{"formula": "indium(III) oxide (In2O3)", "case": "(0001) slab, thickness ~10 Å, Ga replacing the outermost In atoms", "xc": "DFT-PBEsol", "electron affinity [eV]": 5.38}